First-principles data

Q: What does r²SCAN give for a (101)-oriented Ge1 S1 Y1 surface in P4/nmm, No. 129 (13.7 Å film)?
A: The work function is 4.24 eV.

Q: What does GGA-PBEsol give for a (010)-oriented ordered Hg0.4Zn0.6S0.8Se0.2 surface in Cm, No. 8 (5.9 Å film)?
A: The ionization potential is 5.78 eV.

Q: What does SevenNet-l3i5 (machine-learned potential) give for Ag1 Na1 Pb1 Se2 in P2/c, No. 13?
A: The shear modulus (Hill average) is 7.69 GPa, the Young's modulus (Hill average) is 20.35 GPa, the highest zone-centre vibration of the computed cell is 254.1 cm⁻¹, the Poisson's ratio (Hill average) is 0.323, the longitudinal speed of sound in a polycrystal is 2.266 km/s and the transverse speed of sound in a polycrystal is 1.159 km/s.

Task: estimate the OFR2 result for Cd1 Cl6 Ir1 Rb1 in P312, No. 149.
Answer: calculated smallest direct gap 2.359 eV

Q: What does HSE give for a (100)-oriented Pb4 Se5 Sn1 surface in C2/m, No. 12 (6.2 Å film)?
A: The mean distance to the nearest neighbour is 2.799 Å, the distance between the film's outermost nuclei is 4.938 Å and the shortest distance between two atoms is 2.697 Å.

Task: estimate the HSE result for the (010) surface of ThZrTiO6 in Cm (3.9 Å film).
Answer: calculated smallest direct gap 5.445 eV

Q: What does r²SCAN give for a neutral lanthanum vacancy (17-fold site) in Ag1 La2 Mg4 Rh1 in Amm2, No. 38 (32-atom cell, from the pure elements)?
A: The formation energy is 2.80 eV.

Q: What does r²SCAN give for Cd substituting for Mg in MgLaNi4 in F-43m (1 in 4)?
A: The density of states within about 0.4 eV of the Fermi level is 0.820 states/eV per atom.

Q: What does GGA-PBEsol give for a (110)-oriented Ag1 Bi1 Sn1 surface in I4mm, No. 107 (11.9 Å film)?
A: The work function is 4.12 eV.

Q: What does LDA+U give for vanadium-site lead in α-zinc orthovanadate (1 in 4) (remark: doubtful)?
A: The net spin moment of the cell is 0.002 μB and the largest spin moment on one atom is 0.001 μB.

Q: What does TM give for a (010) film of Ir2Pt (about 12 Å thick, with Cu for the outermost Ir)?
A: The work function is 5.06 eV.

Q: What does MS2 give for a (10-11)-oriented Li2 Na2 Pb1 Sb2 surface in R-3m, No. 166 (8.4 Å film)?
A: The calculated band gap is 0.55 eV.